Crystal	Space group	Case	Functional	Remark	Result
defect complex of an oxygen vacancy and an added hydrogen atom near the a-La2O3/a-SiO2 heterointerface	-	6.1 Å from interface 1 on the amorphous La2O3 side	TASK	one site in one model; the passivant doesn't stay bonded at the defect; includes a wider rearrangement of the stack; its depth differs with its charge; the same calculation in HSE06 missed its lab check	transition level above valence band of amorphous La2O3 (+3/+1) 2.25 eV
the reaction Ir(CH2CHCH2)3* → Ir(CH2CHCH2)2* + CH2CHCH2* on Ir(111) precovered with 3.7 NH per nm²	-	1.61 nm² cell	harmonic transition-state theory on rev-vdW-DF2	this method missed its lab check on clean surfaces' barriers; the layer rearranges into a lower form than its reference; counts from the reactant's rearranged layer; the top may be too high, as its layer is in a higher form than the reactant's; the search may have missed a lower arrangement of the layer; DFT didn't follow the whole path; the saddle is mainly another motion than the bond's breaking; may be too fast, as any rise to the separated fragments isn't counted	log10 of the forward rate constant in s⁻¹ (200 °C) 4.6; log10 of the forward rate constant in s⁻¹ (300 °C) 6.1; log10 of the forward rate constant in s⁻¹ (400 °C) 7.2
reconstructed α-cristobalite SiO2(101) bearing NH2, after adsorption of 3.7 HF/nm²	-	reaction HF(g) → HF(surface, split or whole), 1.63 nm² surface cell	HSE06//r2SCAN+rVV10	not checked against measurements; the surface is metastable, as it has a lower form	mean reaction energy (from zero up to this coverage) -1.07 eV; mean reaction energy (from 2.5 per nm² up to this coverage) -0.95 eV
Ge adatom on bare RuAl(110)	-	-	transition-state theory on RPBE with rev-vdW-DF2's prefactor	the same calculation in r2SCAN+rVV10 missed its lab check on barriers; the prefactor is assumed, and may be tenfold off	rate per path of hopping in the easiest direction (25 °C) 0.0089 s⁻¹; rate per path of hopping in the easiest direction (100 °C) 8.9 s⁻¹; rate per path of hopping in the easiest direction (250 °C) 23000 s⁻¹; rate per path of hopping in the easiest direction (400 °C) 1.8e+06 s⁻¹
A-type lanthanum oxide	-	substitutional N on the O site paired with substitutional Si on the La site, charge +3, at a 4-fold site of O, C1 symmetry, local vibrational mode: the 4th highest of 5	r2SCAN meta-GGA	its lab check passed, but had no case like this	isotope shift of the harmonic wavenumber (³⁰Si in place of ²⁸Si at the defect's Si) -6.1 cm-1
amorphous InGaZnO_x (In/Ga/Zn molar ratio 3/2/1)	-	Ga atom (bonded to 4 O; 2.95 Å from the defect) (the higher in coupling of 2 such) at an O vacancy (charge +2; the missing O was bonded to 1 In and 2 Ga; nearest metals Ga at 1.7 Å, In at 2.3 Å, Ga at 2.9 Å, Ga at 3.0 Å and In at 3.5 Å)	LAK on r2SCAN geometries	such values missed their lab check; a learned potential made the glass	quadrupole coupling C_Q of ⁷¹Ga 20.0 MHz
HfO2(001) (monoclinic), hydroxylated, 7.6 bridging OH·nm⁻²	-	ordered monolayer of the aminosilane C14H16F17NSi (O-H* + R-SiMe2(NMe2) → O-SiMe2R* + HNMe2, R = 1H,1H,2H,2H-perfluorodecyl), surface density 2.53 molecules per nm², 2 in each cell	rev-vdW-DF2	this kind of calculation missed its lab check; such changes were mostly too negative	change in work function on coating (the step in the vacuum level, with no band bending) 0.48 eV
HfZrO4	Pc	La on Zr's site next to W on Hf's site, polar orthorhombic phase, Hf and Zr in alternate (001) planes, charge -1, spin 1, about C1 symmetry, nucleus: W with 7 O at 1.93 to 2.26 Å, part of the defect and with the most spin	r2SCAN on HSE06 geometries	-	net spin on the atom (in its Voronoi cell) 1.453 electrons
β-Si3N4(0001) with NH2 and NH coverages of 6.0 and 6.0 nm⁻²	-	band of the N-H stretch of hydrogen-bonded NH2 bonded to Hf and Si (the higher in wavenumber of 2 such; one mode per cell) at the reacting site before the step N-HfCl2(NH2)* + NH3 → N-HfCl(NH2)2* + HCl (earlier: HfCl4 binds at N-H and loses Cl as HCl, then NH3 replaces the grafted group's Cl with NH2, releasing HCl), cell area 1.5 nm²	DFT (PBEsol)	not checked against measurements	infrared intensity (per cell, field normal to the surface) 40 km/mol
amorphous InGaZnO_x (In/Ga/Zn molar ratio 1/4/1)	-	O atom (bonded to 3 Ga; 2.82 Å from the defect) at an O vacancy (charge +2; the missing O was bonded to 1 In and 3 Ga; nearest metals Ga at 2.1 Å, Ga at 2.2 Å, Ga at 2.3 Å, In at 2.5 Å and Ga at 3.1 Å)	HSE06 on r2SCAN geometries	such values missed their lab check; a learned potential made the glass; includes a lasting rearrangement of the glass	quadrupole coupling C_Q of ¹⁷O 5.99 MHz
gas-phase protolysis Ni(Me-amd)2 + HI → Ni(Me-amd)I + HMe-amd	-	HMe-amd: N,N'-dimethylacetamidine, Me-amd: N,N'-dimethylacetamidinate	ωB97X-D3(BJ)	-	reaction entropy at 298 K and 1 bar 65.6 J/(mol K); zero-point contribution to the reaction enthalpy 14.6 kJ/mol
Ga vacancy near the interface of SiO2 on polar GaN	-	3.3 Å from the SiO2/Ga-face GaN(0001) interface (interface 1), on the GaN side	HSE06 hybrid DFT	one site in one model; a metastable level; a broken-symmetry spin state; this method missed its lab check	transition level above valence band of GaN (+1/0) 0.52 eV
the reaction Ti(N(CH3)2)2Cl2* → Ti(CH3NCH2)(N(CH3)2)Cl2* + H* on Al-terminated γ-TiAl(110) precovered with 17.5 Al per nm²	-	1.37 nm² cell	rev-vdW-DF2	this method missed its lab check on clean surfaces' barriers; the barrier may be too high, as the path starts above the reactants' lowest state; the barrier may be too low, as DFT didn't follow the whole path	activation barrier from the adsorbed reactant 0.80 eV; energy of the transition state relative to the gas-phase reactant -0.79 eV; energy of the transition state less that on the clean surface, both relative to the gas 0.18 eV
B4 zinc oxide	-	substitutional Sn on the Zn site paired with interstitial H, μ_tot(q = +2) = 1 μB, μ_tot(q = +1) = 0 μB	HISS	one charge is never the lowest (negative U); the pair isn't bound at some charges; such values missed their lab check	emission width at 0 K (electron capture at charge +2) 0.45 eV
the gas-phase dissociative ionization e⁻ + SeH(OSiMe3) → SeH + OSiMe3⁺ (rearranged) + 2 e⁻	-	-	CCSD(T)//ωB97X-D3(BJ)	not checked against measurements	thermochemical threshold energy at 0 K 8.75 eV
GaN, layered hexagonal, buckling suppressed by constraint, cation-site dopants Be (4.17%) and Si (4.17%)	-	no applied stress, one SQS realization with cell contents Ga44Be2Si2N48	DFT-LDA	not checked against measurements	lattice constant a 3.247 Å; lattice constant c 4.678 Å
amorphous InGaZnO4 slab bearing 6.9 OH per square nanometer of surface	-	band of the O-H stretch of hydrogen-bonded OH bonded to two Zn (the higher in wavenumber of 2 such; one mode per cell) at the reacting site after the step O-MoO2Cl* + H2O → O-MoO2(OH)* + HCl (earlier: MoO2Cl2 binds at O-H and loses Cl as HCl), cell area 1.2 nm²	r2SCAN+rVV10	such values missed their lab check in r2SCAN+rVV10; one small patch, and a learned potential made the glass; the product may have lower forms; rough for a hydrogen-bonded group	anharmonic wavenumber (Morse estimate) 3534 cm-1
As substituting for Si at the coincidence interface of C54 TiSi2(001) with N-terminated wurtzite AlN(000-1)	-	one solute atom per 0.79 nm², matched at 4:9 surface cells, rotated by 0.1°, AlN strained by 2.5% and 1.9%, with a the shortest axis and c the longest	r2SCAN meta-GGA	not checked against measurements; an idealized interface, with no sites tried inside the AlN	segregation energy from a substitutional site in bulk TiSi2 (negative if bound) (most stable site) -0.32 eV
the gas-phase protolysis TaF5 + CH3SH → Ta(CH3S)F4 + HF	-	-	collision-limit rate theory on PW6B95-D3(BJ)//ωB97X-D3(BJ)	the same calculation in ωB97M-V missed its lab check on rates; no saddle was found, and the real rate may be far lower	log10 of an upper bound on the rate constant in cm³ molecule⁻¹ s⁻¹ (100 °C, high-pressure limit) -18.1; log10 of an upper bound on the rate constant in cm³ molecule⁻¹ s⁻¹ (200 °C, high-pressure limit) -16.4; log10 of an upper bound on the rate constant in cm³ molecule⁻¹ s⁻¹ (300 °C, high-pressure limit) -15.2; log10 of an upper bound on the rate constant in cm³ molecule⁻¹ s⁻¹ (400 °C, high-pressure limit) -14.4
CH2CNH* dissociation to CH2CN* + H* on the CoSi2(110) surface exposing both Co and Si	-	-	optB88-vdW//rev-vdW-DF2	the same calculation in rev-vdW-DF2 missed its lab check	activation barrier from the adsorbed reactant 1.31 eV; energy of the transition state relative to the gas-phase reactant -1.12 eV
H_i near the interface of In0.5Ga0.5As grown pseudomorphically on InP(001)	-	in In0.5Ga0.5As, 3.1 Å from interface 1, +1 charge state attached to 1 As, -1 charge state attached to 1 Ga	TASK	one site in one model; shallow levels aren't counted	stable charge with the Fermi level at the VBM of In0.5Ga0.5As 1 e; stable charge with the Fermi level at the CBM of In0.5Ga0.5As -1 e
chd adsorbed on Mo(110) precovered with 1.1 PhMe per nm²	-	1.75 nm² cell, chd: 1,3-cyclohexadiene	optB88-vdW//rev-vdW-DF2	the same calculation in rev-vdW-DF2 missed its lab check on clean surfaces	adsorption energy (negative if bound) -2.36 eV
reaction Cu(acac)2* + H* → Cu(acac)* + Hacac* on Al-terminated θ-CuAl2(001) precovered with 16.4 H per nm²	-	1.83 nm² cell, Hacac: acetylacetone (enol), acac: acetylacetonate	harmonic transition-state theory on RPBE//rev-vdW-DF2	the surface itself rearranges; the layer rearranges into a higher form than its reference, and a lower one may exist; may include a further rebuilding of the surface; only an estimate, as no saddle converged; may be too fast, as any rise to the separated fragments isn't counted; further bonds break past the saddle	log10 of the forward rate constant in s⁻¹ (200 °C, per site at unit coverages) -5.9; log10 of the forward rate constant in s⁻¹ (300 °C, per site at unit coverages) -2.5; log10 of the forward rate constant in s⁻¹ (400 °C, per site at unit coverages) -0.1
amorphous indium gallium oxide with an atomic In:Ga ratio of 1:1	-	Ga atom (bonded to 4 O; 3.15 Å from the defect) at interstitial H (charge -1; as a hydroxyl; nearest metals In at 2.4 Å, Ga at 2.4 Å, Ga at 2.5 Å, Ga at 2.8 Å and Ga at 3.1 Å)	r2SCAN meta-GGA	such values missed their lab check; a learned potential made the glass; it may ionize in a larger cell; metals trap two of the electrons, and in HSE06 such forms are almost never as stable as charge +1	quadrupole coupling C_Q of ⁷¹Ga 15.9 MHz; field-gradient asymmetry η 0.87